Calculated properties

TiC [Fm-3m, No. 225], cation-plane coherent twin interface on (111) / r2SCAN (remark: not checked against measurements) / fault energy per unit area 998 mJ/m²
pristine W(110), isopropoxodimethylaluminium adsorbed on a full inhibitor layer of butanethiol (bound by BuSH → C4H9* + S* + ½ H2; 2.7 per nm²), 1.48 nm² periodic slab model / transition-state theory on r²SCAN+rVV10 (remark: not checked against measurements; with estimated vibrations) / Arrhenius E_a for molecular desorption at 250 °C 0.76 eV / lg(A/s⁻¹) for desorption of the undissociated molecule, T = 250 °C 19.9 / log10(k_des/s⁻¹) for molecular desorption at 150 °C 10.9 / log10(k_des/s⁻¹) for molecular desorption at 250 °C 12.6